Calculated properties

When a substitutional vanadium dopant in C (Fd3̄m) (total spin moment of 1 μB in the 0 charge state and 2 μB in the -1 charge state) is calculated with HSE06 (remark: such energies were too low in their lab check), the vertical emission energy for radiative capture of an electron by the defect in charge state 0 is 2.24 eV, the vertical optical ionization energy, electron to the conduction band, initial charge state -1 is 2.34 eV, the photon energy of vertical emission on hole capture at charge -1, if radiative is 2.95 eV and the E_abs for hole photoemission to the valence band from q = 0 (vertical) is 3.05 eV.

When an O atom (bonded to 2 Si at 1.60 Å with an angle of 134°; 3.0 Å from the defect's centre; 5.2 Å into the amorphous SiO2 from the other interface) at interstitial H (charge -1; 6.0 Å into the amorphous SiO2 from the interface) in a stack of SiO2 on Si(111) is calculated with r2SCAN ΔSCF on HSE06 geometries (remark: atoms' shifts narrowly missed their lab check; one small model of the interface), the O 1s core-level shift with respect to the mean binding energy in the interior of a-SiO₂ without the defect is -0.84 eV.

When La–Gd co-doped polar o-phase Hf₀.₅Zr₀.₅O₂ (Pca2_1) with La on 6.25% and Gd on 6.25% of cation sites, compensated by vacancies on 3.12% of O sites (zero pressure, single Hf₁₄Zr₁₄La₂Gd₂O₆₂ SQS realization, lowest switching path found with all atoms free to move independently, 32 f.u.) is calculated with r2SCAN (remark: not checked against measurements), the ΔE_sw (switching barrier) is 81.8 meV per formula unit.

We ran RPBE on lattice diffusion of Mo in Ru (remark: the same calculation in r2SCAN missed its lab check) and found that its migration energy of the Mo–vacancy pair on Ru sites is 2.25 eV.

We ran LAK on r2SCAN geometries on a Ga atom (bonded to 4 O; 3.65 Å from the defect) at an O vacancy (charge +2; the missing O was bonded to 2 Ga and 1 Zn; nearest metals Zn at 2.2 Å, In at 2.5 Å, Ga at 2.7 Å, Ga at 3.0 Å and Zn at 3.2 Å) in amorphous In-Ga-Zn oxide (In:Ga:Zn = 2:3:1) (remark: such values missed their lab check; a learned potential made the glass) and found that its nuclear quadrupole coupling constant C_Q of ⁷¹Ga is 5.4 MHz.

We ran optB88-vdW//rev-vdW-DF2 on the reaction SiH3Cl* → SiH2Cl* + H* on Ni-terminated δ-Ni2Si(100) (axes b < a < c) precovered with 5.7 Cl per nm² (1.05 nm² cell) (remark: the same calculation in rev-vdW-DF2 missed its lab check on clean surfaces' barriers; the layer rearranges into a higher form than its reference, and a lower one may exist; the barrier may be too high, as the path starts above the reactants' lowest state) and found that its forward activation barrier from the adsorbed reactant is 0.38 eV.

We ran HSE06 on r2SCAN geometries on an O atom (neighbours Zn at 1.95 Å (which has 4 O), Zn at 1.96 Å (5 O), Zn at 1.99 Å (4 O), In at 2.15 Å (4 O); 3.33 Å from the defect) at an O vacancy holding one H (charge 0; as H on metal; the missing O was bonded to 2 In and 1 Zn; nearest metals Zn at 2.0 Å, In at 2.1 Å, In at 2.6 Å, Zn at 2.8 Å and Zn at 3.0 Å) in In-Zn-O in the amorphous phase (In:Zn at. ratio 1:5) (remark: not checked against measurements; a learned potential made the glass; it may ionize in a larger cell; this form is never the stable one in HSE06) and found that its oxygen-17 isotropic hyperfine coupling (HFC) is -28.0 MHz, its principal value of A(¹⁷O) with the smallest magnitude is -20.6 MHz, its oxygen-17 principal hyperfine parameter A of intermediate magnitude is -20.8 MHz and its principal ¹⁷O HFCC (largest in magnitude) is -42.5 MHz.

When Y/P co-substituted HfO₂ (monoclinic, P21/c) with cation fractions of 3.12% and 3.12%, respectively (zero stress, one Hf₃₀YPO₆₄ special quasirandom structure (SQS)) is calculated with r2SCAN (remark: not checked against measurements), the shortest cell edge in the pseudocubic setting is 5.131 angstrom, the intermediate pseudocubic lattice parameter is 5.170 angstrom and the longest pseudocubic axis is 5.352 angstrom.

When an added chlorine atom in amorphous Ta₄N (mean of the supercells, without zero-point correction) is calculated with r2SCAN (remark: not checked against measurements; a most stable site has a host atom moved to another place, and a lower one may have been missed; a learned potential made the glass), the solution energy E_sol at the lowest-energy site (per atom, referenced to Cl₂ gas) is -0.53 eV.

We ran DD-PBE0 on HSE06 geometries on iridium at an interstitial site in alpha-quartz SiO₂ (P3₂21) (charge +2, spin 1/2, about C1 symmetry, nucleus: O with 2 Si at 1.68 to 1.69 Å and 1 Ir at 2.07 Å, 2.07 Å from the atom with the most spin) and found that its a_iso(¹⁷O) is -3.64 MHz, its electron–nuclear dipolar coupling constant T for ¹⁷O (A∥ = A_iso + 2T) is -1.24 MHz, its C_Q(¹⁷O) is 6.38 MHz and its net unpaired spin inside the atomic Voronoi polyhedron is 0.002 electrons.

When the gas-phase reaction MoO2(acac)2 + SiH(NH2)3 → MoH(O)2(acac) + Si(NH2)3(OC(CH3)(CHC(O)(CH3))) (second reactant: a molecular model of a hydride on nitride; surface modeled: silicon nitride; acac: acetylacetonate) is calculated with transition-state theory with Eckart tunneling on PW6B95-D3(BJ)//ωB97X-D3(BJ) (ωB97X-V for some structures) (remark: not checked against measurements; part of the path wasn't followed, so the barrier may be higher), the decadic logarithm of the reaction rate constant in cm³ per molecule per second at 100 °C in the high-pressure limit is -30.8, the decadic logarithm of the reaction rate constant in cm³ per molecule per second at 200 °C in the high-pressure limit is -27.6, the decadic logarithm of the reaction rate constant in cm³ per molecule per second at 300 °C in the high-pressure limit is -25.6 and the decadic logarithm of the reaction rate constant in cm³ per molecule per second at 400 °C in the high-pressure limit is -24.1.

When S substituting for O near the interface of amorphous HfO₂ on single-layer MoS₂ (z = 1.4 Å into a-HfO₂ (z = 0 at interface 2), bonding neighbors: 3 Hf) is calculated with r2SCAN+rVV10 (remark: one site in one model; a nearby site is lower; a lower state of another sort isn't counted; includes a wider rearrangement of the stack; its depth differs with its charge; the same calculation in HSE06 missed its lab check), the effective correlation energy U_eff at charge state +3 is -0.83 eV.

When a vacancy of W next to interstitial H in 2H-WSe2 (P63/mmc) (2H polytype, at the measured lattice, charge +1, atom: Se with 2 W at 2.46 to 2.55 Å, 2.6 Å from the defect) is calculated with HSE06 ΔSCF on r2SCAN geometries (remark: such values missed their lab check, which had only other elements; the ground state's spin is unsure), the binding-energy shift of the Se 3d photoemission peak from its position in the defect-free material is -0.77 eV.

When the product adduct in the gas-phase ligand-exchange reaction of InHF₂ with SiH₄ to give InH₂F and SiH₃F (singlet state) is calculated with ωB97M-V//ωB97X-D3(BJ) (remark: not checked against measurements), the 298 K enthalpy referenced to the isolated reactants is -115.8 kJ mol⁻¹.

When the 7-cation-layer α-Al₂O₃(0001) slab (corundum, R3̄c) in vacuum (1 substitutional La on Al sites per 78 Å² cell, first cation layer, no adsorbates, 2×2 in-plane supercell, hkl relative to a 4.8 Å × 4.8 Å × 13.0 Å cell) is calculated with PBEsol on r2SCAN+rVV10 geometries (remark: the same calculation in r2SCAN+rVV10 missed its lab check), the dopant segregation energy (mid-film reference, negative when segregation is favored) is -4.524 eV per La.

When an O atom (neighbours Ga at 1.90 Å (which has 4 O), Ga at 1.91 Å (5 O), Ga at 1.94 Å (3 O); 3.02 Å from the defect) at an O vacancy holding one H (charge 0; as H on metal; the missing O was bonded to 2 Ga and 2 Zn; nearest metals Zn at 1.9 Å, Ga at 2.0 Å, Zn at 2.4 Å, Ga at 2.4 Å and Zn at 3.4 Å) in Ga-Zn-O in the amorphous phase (Ga:Zn at. ratio 2:1) is calculated with r2SCAN (remark: a learned potential made the glass; it may ionize in a larger cell; this form is never the stable one in HSE06), the integrated s spin density within the atom's PAW sphere is 0.011 electrons and the l = 1 projected spin population in the atom's PAW augmentation sphere is 0.039 electrons.

When polar orthorhombic (Pca21) Hf₀.₅Zr₀.₅O₂ with C on 1.56% of the anion sites and compensating vacancies on 1.56% of the O sites (zero stress, single Hf₁₆Zr₁₆CO₆₂ SQS, homogeneous polarization switching via Pbcm, O ions crossing the cation planes) is calculated with r2SCAN+rVV10 (remark: this method missed its lab check; real films switch at far lower fields), the intrinsic E_c from the steepest slope of the path (forward) is 17.2 MV/cm and the backward-switching intrinsic E_c, from the steepest gradient of the energy–polarization path is 17.8 MV/cm.

We ran TASK on r2SCAN+rVV10 geometries on the short-circuited Ir/PbZr₀.₅Ti₀.₅O₃/Ir heterostructure (tetragonal P4mm film, all layers (001)-oriented) (17 cation planes thick, ending in PbO, ordered alloy, fcc Ir strained to fit the film, abrupt single-domain model) (remark: the same calculation in HSE06 missed its lab check) and found that its electron barrier height for polarization directed away from the interface is 1.67 eV, its electron injection barrier at the electrode to which the polarization points is 1.76 eV, its hole barrier height for polarization directed away from the interface is 1.73 eV and its E_F − E_V at the interface that the polarisation points towards is 1.65 eV.

We ran r2SCAN on zinc on the gallium sublattice at the Ga-core 30° Shockley partial dislocation in GaSb (F4̄3m) (Burgers vector 1/6⟨112⟩, line along ⟨110⟩, glide plane (111), core structure: glide set, with its core atoms paired along the line, one defect per 17.3 Å of line) (remark: this method missed its lab check in Si; includes the potential of a charged line, which depends on the cell) and found that its segregation energy to the dislocation with E_F at VBM + 0.09 eV, sign chosen so that positive means attraction is 0.00 eV and its segregation energy to the dislocation with E_F at VBM + 0.36 eV, sign chosen so that positive means attraction is 0.00 eV.

When an O atom (neighbours In at 1.99 Å (which has 4 O), In at 2.02 Å (5 O), Ga at 2.05 Å (5 O); 2.85 Å from the defect) at an O vacancy (charge +2; the missing O was bonded to 1 In and 2 Ga; nearest metals Ga at 2.4 Å, In at 2.5 Å, Ga at 2.5 Å, In at 3.1 Å and Ga at 3.6 Å) in In-Ga-O in the amorphous phase (In:Ga at. ratio 1:2) is calculated with r2SCAN with half a core hole (remark: such values missed their lab check; a learned potential made the glass; includes a lasting rearrangement of the glass), the E_onset(with defect) − E_onset(without defect) for the same atom's O K-edge absorption is -1.46 eV and the defect-induced shift of the same atom's O K-edge absorption centroid is 0.60 eV.

We ran HSE06 on r2SCAN geometries on an O atom (bonded to 2 In and 2 Zn; 2.73 Å from the defect) at an O vacancy with one H 3.7 Å away (charge +1; as H on metal; the missing O was bonded to 3 In and 2 Zn; the metals nearest to the vacant site are Zn at 2.2 Å, In at 2.2 Å, In at 2.3 Å, In at 2.5 Å and Zn at 2.5 Å) in amorphous indium gallium zinc oxide with an atomic ratio of In:Ga:Zn = 2:1:3 (remark: such values missed their lab check; a learned potential made the glass) and found that its oxygen-17 quadrupolar coupling C_Q is 3.06 MHz.

We ran r2SCAN+rVV10 on the reaction HF(g) → HF(surface, split or whole) on HF-covered rutile GeO₂(110) (3.7 HF/nm², initially bare) (1.07 nm² surface cell) (remark: not checked against measurements; sensitive to the slab's thickness) and found that its mean ΔE_rxn from zero up to this coverage is -1.79 eV and its coverage-averaged reaction energy, 2.8 nm⁻² → this coverage is -1.46 eV.

We ran r2SCAN on an O vacancy with added F near the interface of monoclinic HfO2(001) on amorphous SiO2 (0.6 Å into the amorphous SiO2 from interface 1) (remark: one site in one model; a metastable level in HSE06; includes a wider rearrangement of the stack; its depth differs with its charge; the same calculation in HSE06 missed its lab check) and found that its E_t − E_V (0/-1, m-HfO₂) is 4.00 eV.

When AlH(CH₃)₂* → Al(CH₃)₂* + H* on Al-precovered Al/Ir-terminated IrAl(110) (3.9 Al/nm²) (surface cell area 1.02 nm²) is calculated with harmonic transition-state theory on r2SCAN+rVV10//rev-vdW-DF2 (remark: the same calculation in rev-vdW-DF2 missed its lab check on clean surfaces' barriers; no saddle was found on the path), the log10 of the reverse reaction rate per site in s⁻¹ at unit coverages and 300 °C is 2.3 and the common logarithm of the reaction probability per molecule striking the surface from the gas at 300 °C is 0.0.

When Cl randomly substituted for Si in NiSi₂ (Fm3̄m) (Si-site fraction 18%, overall site fraction 12.1/100) is calculated with r2SCAN on PBEsol geometries (remark: the lattice partly rebuilt itself on relaxing; a cell changed shape, which a film might not allow), the estimated relative weight of Ni states in the Fermi-level PDOS is 67 %, the estimated relative weight of Si states in the Fermi-level PDOS is 27 % and the estimated relative weight of Cl states in the Fermi-level PDOS is 6 %.

We ran ωB97M-V//ωB97X-D3(BJ) on the gas-phase dissociative ionization e⁻ + CoCp(thf) → CoCp⁺ + THF + 2 e⁻ (thf: tetrahydrofuran) (remark: not checked against measurements) and found that its E_th (thermochemical, 0 K) is 7.79 eV.

We ran r2SCAN+rVV10 on a C atom (bonded to H and 2 C; one of 2 alike) of intact adsorbed CoCp(CO)2 on pristine TiN (100) facet (θ = 0.86 nm⁻²) (remark: partly dissociated, with a bond stretched by over 18%) and found that its vertical distance above the highest heavy atom of the adsorbate-free surface is 2.6 angstrom.

When the gas-phase dissociation Sc(NHMe)3 → Sc(NHMe)2 + NHMe is calculated with B2GP-PLYP-D3(BJ)//ωB97X-D3(BJ) (remark: not checked against measurements), the bond dissociation energy D_0 is 4.02 eV.

When HF-mediated scission, with H₃O⁺ present, of the Ge-Ge σ bond in GeH(OH)₂-GeH₃ in water (cluster model of germanium) (associative mechanism, 3 additional explicit waters, preformed etchant complex at 1 mol/L) is calculated with LC-ωPBE-D3(BJ)/SMD//B3LYP-D4 (remark: this method missed its lab check; the change with temperature is unreliable; ωB97M-V's barriers for Ge and SiGe are far above those from measured etch rates), the log10 of the per-bond transition state theory rate in s⁻¹ at 80 °C with 1 M preformed etchant complex is -14.8.

We ran r2SCAN + Boltzmann transport with a constant mean free path on La₃Cd₂As₆ (C2/m) (relaxed using the r2SCAN functional, b the shortest axis and a the longest) (remark: this method missed its lab check; the mean Hall coefficient's sign depends on the scattering that is assumed; so anisotropic that a polycrystal's value can lie far from the mean; numerically unsure, as it hardly conducts in one direction) and found that its ordinary Hall effect (OHE) coefficient averaged over orientations at 295 K (weak field, negative for electrons) is -21.9 ×10⁻¹⁰ m³/C.

When rhodium incorporated on the silicon sublattice in 4H-SiC (4H polytype, charge 0, spin 1/2, on the hexagonal site of Si, about Cs symmetry, nucleus: C with 3 Si at 1.84 to 1.85 Å and 1 Rh at 2.06 Å, 2.06 Å from the atom with the most spin) is calculated with PBEsol on HSE06 geometries, the carbon-13 contact hyperfine coupling is 34.5 MHz, the ¹³C anisotropic hyperfine parameter b (A∥ = a + 2b) is 14.9 MHz and the net unpaired spin inside the atomic Voronoi polyhedron is 0.169 electrons.

When the recoil ejection of O from the surface of MgO(100), initially bare, with O swapped for 2 F at 11.4 nm⁻² (oxygen at a depth of 2.09 Å from the slab's highest atom, attached through 4 O–Mg bonds, recoiling perpendicularly outward, 0 K, 1.41 nm² cell) is calculated with HSE06 on r2SCAN geometries (remark: not checked against measurements), the neutral O removal energy at frozen geometry is 9.29 eV.